Computed values

formula  symmetry  theory  result
Cl5IPdRb2  I4mm, No. 107  r2SCAN+rVV10  average volume per atom 28.1 Å³/atom
HfNiZr  P4_2/mcm, No. 132  PBE  average volume per atom 18.2 Å³/atom
CaIrSn3  I4mm  PBE  formation energy from the elements -0.38 eV/atom
L10 AuNi  -  PBEsol  magnetic moment per atom 0.17 μB per atom